* Mn_5 cluster supported on a MoTe2 monolayer, lowest-energy non-flat-lying structure: r2SCAN+rVV10 minimum Mn-Mn interatomic distance in the cluster 2.47 Å, d_min to surface Te 2.63 Å, cluster net charge from Bader analysis 0.99 e, net spin magnetization of the cluster by Hirshfeld partitioning 3.3 μ_B, cluster adhesion energy referenced to the unrelaxed gas-phase cluster in its supported shape (positive means bound) 2.57 eV
* Mn_5 on clean RuAl(110), most stable isomer lying flat on the surface: DFT (PBEsol) minimum Mn-Mn interatomic distance in the cluster 2.43 Å, d_min to surface Ru 2.42 Å, cluster net charge from Bader analysis 0.83 e, net spin magnetization of the cluster by Hirshfeld partitioning 11.4 μ_B, cluster adhesion energy referenced to the unrelaxed gas-phase cluster in its supported shape (positive means bound) 14.10 eV
* supported Mn_5 cluster on NH2- and NH-covered β-Si3N4(10-10) (4.5 and 4.5 per nm², respectively), lowest-energy non-flat-lying structure: r2SCAN+rVV10 minimum Mn-Mn interatomic distance in the cluster 2.58 Å, d_min to surface N 2.17 Å, cluster net charge from Bader analysis 0.07 e, net spin magnetization of the cluster by Hirshfeld partitioning 13.0 μ_B, cluster adhesion energy referenced to the unrelaxed gas-phase cluster in its supported shape (positive means bound) 2.62 eV
* a 4-atom Mn cluster on Ag(111), lowest heaped or upright form: r2SCAN+rVV10 minimum Mn-Mn interatomic distance in the cluster 2.63 Å, d_min to surface Ag 2.71 Å, cluster net charge from Bader analysis 1.20 e, net spin magnetization of the cluster by Hirshfeld partitioning 0.2 μ_B, cluster adhesion energy referenced to the unrelaxed gas-phase cluster in its supported shape (positive means bound) 4.85 eV